First-principles data

formula & space group & system & functional & remark & defect formation energy [eV] \\
\hline
Ga2Al6As5Sb3 & Cm & neutral As vacancy (site 3 of 5), 32-atom cell, from the pure elements & HSE06 & doubtful: it includes the strain energy of another functional's geometry & 4.09 \\
CoAg2CuSn4 & P2/m & neutral Co-on-Sn antisite (6-fold site), 32-atom cell, from the pure elements & r²SCAN & - & 1.44 \\
CsVI$_{3}$ (cesium vanadium iodide) & No. 194 & neutral vacant vanadium site ($\mathrm{Va_{V}}$), 30-atom cell, from the pure elements & r2SCAN+D3(BJ) & not the ground state & 1.54 \\
Sn$_{3}$Ge$_{3}$STe$_{5}$ & No. 1 & neutral native S interstitial ($\mathrm{S_{i}}$), 24-atom cell, from the pure elements & HSE06 & doubtful: it includes the strain energy of another functional's geometry & 1.20 \\
RbKSn2Bi2 & P3m1 & neutral Bi interstitial, 24-atom cell, from the pure elements & PBEsol & - & 1.08 \\
intermetallic MgZrCo$_{4}$ & No. 216 & neutral Zr-on-Co antisite (ZrCo), 24-atom cell, from the pure elements & HSE06 & doubtful: it includes the strain energy of another functional's geometry & 1.51 \\
MgLaNi$_{2}$Si$_{2}$ (magnesium lanthanum nickel silicide) & No. 164 & neutral Mg-on-La antisite (MgLa), 24-atom cell, from the pure elements & HSE06 & doubtful: it includes the strain energy of another functional's geometry & 2.59 \\
GeSi$_{5}$ & No. 186 & neutral vacant Si site (VSi) (site 3 of 5), 48-atom cell, Ge-rich & LDA & doubtful: it includes the strain energy of another functional's geometry & 2.76 \\
Rb2KCu3As2 & R-3m & neutral K-on-Rb antisite, 32-atom cell, from the pure elements & PBEsol & - & -0.14 \\
AuAg4Ga & Amm2 & neutral Au-on-Ga antisite, 36-atom cell, from the pure elements & PET-MAD-S 1.6 (machine-learned potential) & - & -0.30 \\
ScZr$_{3}$N (scandium zirconium nitride) & No. 221 & neutral vacant Sc site (VSc), 35-atom cell, from the pure elements & LDA & doubtful: it includes the strain energy of another functional's geometry & 2.71 \\
LaPdNiSb$_{2}$ (lanthanum palladium nickel antimonide) & No. 129 & neutral vacant Ni site (VNi), 30-atom cell, from the pure elements & PBEsol & - & 0.74 \\
Hf2S3 & R-3 & neutral Hf vacancy (site 1 of 3), 30-atom cell, S-rich & r²SCAN & - & -3.37 \\
Sr$_{2}$Ir$_{4}$AlGe$_{3}$ (strontium iridium aluminum germanide) & No. 115 & neutral vacant Ir site (VIr) (site 1 of 3), 30-atom cell, from the pure elements & r²SCAN & - & 1.63 \\
SrPd$_{3}$Si (strontium palladium silicide) & No. 129 & neutral vacant Sr site (VSr), 40-atom cell, from the pure elements & PET-OMAD-S (machine-learned potential) & - & 4.15 \\
Ag$_{2}$HgBr$_{4}$ (silver mercury bromide) & No. 121 & neutral Ar in an interstitial position ($\mathrm{Ar_{i}}$), 35-atom cell, from the pure elements & r²SCAN & - & 0.61 \\
GaAl$_{4}$N$_{5}$ (gallium aluminum nitride) & No. 8 & neutral vacant Ga site (VGa), 50-atom cell, from the pure elements & r2SCAN+D3(BJ) & doubtful: it includes the strain energy of another functional's geometry & 7.66 \\
Ga4Al2P3Sb3 & P3m1 & neutral Ga vacancy (site 2 of 4), 36-atom cell, from the pure elements & TM & doubtful: it includes the strain energy of another functional's geometry & 1.61 \\
KZrF$_{5}$ (potassium zirconium fluoride) & No. 71 & neutral O in an interstitial position ($\mathrm{O_{i}}$), 28-atom cell, from the pure elements & HSE06 & - & 2.54 \\
Ba$_{4}$GaO (barium gallium oxide) & No. 31 & neutral vacant Ba site (VBa) (13-fold site), 24-atom cell, from the pure elements & HSE06 & doubtful: it includes the strain energy of another functional's geometry & 0.28 \\
intermetallic Ti$_{3}$Nb$_{2}$Al$_{2}$ & No. 166 & neutral vacant Nb site (VNb), 28-atom cell, from the pure elements & r²SCAN & - & 2.17 \\
Hg2Zn5Se2Te5 & P1 & neutral Zn vacancy (site 5 of 5), 28-atom cell, from the pure elements & PBEsol & - & 2.13 \\
intermetallic ZrCuAl & No. 187 & neutral vacant Zr site (VZr) (site 2 of 2), 36-atom cell, from the pure elements & r²SCAN & - & 3.58 \\
Mo3VS5Se3 & P3m1 & neutral Se vacancy (site 2 of 3), 36-atom cell, from the pure elements & rVV10 & - & 2.46 \\